Calculated properties

Task: estimate the r²SCAN result for LuHf2Be2Ge2 (Immm).
Answer: density ρ 9.93 g/cm³, E_hull (compound itself excluded from the hull) 41 meV/atom, E_coh 5.26 eV atom⁻¹ and density of states at the Fermi energy 0.44 per eV per atom

Task: estimate the r²SCAN result for Zr₄BeB₇ (P6/mmm).
Answer: density ρ 5.86 g/cm³, E_hull (compound itself excluded from the hull) 7 meV/atom, E_coh 6.79 eV atom⁻¹ and density of states at the Fermi energy 0.18 per eV per atom

Task: estimate the r²SCAN result for Zn₃BeS₄ (P4̄3m).
Answer: density ρ 3.80 g/cm³, E_hull (compound itself excluded from the hull) 20 meV/atom and E_coh 3.53 eV atom⁻¹

Task: estimate the PBEsol result for Mo3O7F2 (Amm2).
Answer: density ρ 4.33 g/cm³, E_hull (compound itself excluded from the hull) -25 meV/atom and density of states at the Fermi energy 0.17 per eV per atom

Q: What does r²SCAN+rVV10 give for Bi₂GeS₄ (R3̄m)?
A: The density ρ is 6.05 g/cm³, the E_hull (compound itself excluded from the hull) is 68 meV/atom and the E_coh is 3.41 eV atom⁻¹.

Q: What does r²SCAN+rVV10 give for Hg₃Cd₅As₄Br₄ (P2/m)?
A: The density ρ is 6.40 g/cm³ and the E_coh is 2.12 eV atom⁻¹.

Task: estimate the r²SCAN result for Ba₂FeO₄ (I4/mmm).
Answer: density ρ 6.28 g/cm³, E_hull (compound itself excluded from the hull) 15 meV/atom, E_coh 5.31 eV atom⁻¹ and density of states at the Fermi energy 0.11 per eV per atom

Task: estimate the r²SCAN result for HfTa23C12 (P3m1).
Answer: density ρ 14.89 g/cm³, E_hull (compound itself excluded from the hull) 3 meV/atom, E_coh 8.50 eV atom⁻¹ and density of states at the Fermi energy 0.17 per eV per atom

Q: What does rev-vdW-DF2 give for HfOSe (P2₁3)?
A: The density ρ is 9.30 g/cm³ and the E_hull (compound itself excluded from the hull) is 40 meV/atom.

Q: What does r²SCAN give for ThN₂ (Pa3̄)?
A: The density ρ is 9.68 g/cm³, the E_hull (compound itself excluded from the hull) is 367 meV/atom and the E_coh is 6.24 eV atom⁻¹.

Q: What does optB86b-vdW give for NbO₂ (P2₁/c)?
A: The density ρ is 5.85 g/cm³, the E_hull (compound itself excluded from the hull) is 17 meV/atom and the density of states at the Fermi energy is 0.39 per eV per atom.
In the lab, NbO2 (tetragonal, I41/a) shows a density of 5.9 g/cm³ (theoretical density).

Task: estimate the r²SCAN result for Cu₃Zn (I4/mmm).
Answer: density ρ 8.92 g/cm³, E_hull (compound itself excluded from the hull) -3 meV/atom, E_coh 3.36 eV atom⁻¹ and density of states at the Fermi energy 0.27 per eV per atom